Computed values

When the (001) surface of CaNiIn2 (Cmcm) (3.8 Å film) is calculated with MACE-MPA-0 (machine-learned potential), the surface energy γ is 0.92 J m-2.